Heusler Co2MnSb (Fm-3m), (111) surface, ending in Mn over Co
functional: r2SCAN
vacuum work function: 3.99 eV

zinc-blende GaAs (F-43m), O on As's site next to Sn on Ga's site
functional: r2SCAN
transition level (2+/0) above Ev: 0.01 eV

GaAl2P3 (#9), Ga-on-Al antisite, Wyckoff 4a (0.5, 0.08, 0.5), at the chemical potential limit that most favors the defect
functional: r2SCAN with HSE06 band edges
formation energy in the 0 charge state with the Fermi level at the valence band maximum: 0.00 eV

K4Ru(NO2)6 (0001) (#148), K termination above 3 O
functional: r2SCAN
average surface stress (fxx + fyy)/2 (positive in tension): -0.1 N/m

TiN (Fm-3m), O migration by the vacancy mechanism, rock-salt, on N's site, paired with a vacancy of N
functional: r2SCAN
three-dimensional migration energy: 3.31 eV
highest transition-state energy among solute hops: 2.65 eV

monoclinic ZrO2, Ga-for-Zr substitution paired with a Ca-for-Zr substitution
functional: PBE0
binding energy of the complex (Ca_Zr′′ + Ga_Zr′ → (Ca_Zr–Ga_Zr)′′′, positive if bound): -0.06 eV

VTe4 (1 1 0) (#124), Te termination above Te and V
functional: r2SCAN+rVV10
outward displacement of the outermost Te atoms relative to the slab centre: -0.10 Å

Cs2GeCl6 (#225), H in an interstitial position
functional: DD-RSH-CAM
donor level (+/0) above Ev: 4.36 eV
donor level (+/0) below Ec: 1.13 eV
acceptor level (0/-) above Ev: 4.60 eV
acceptor level (0/-) below Ec: 0.89 eV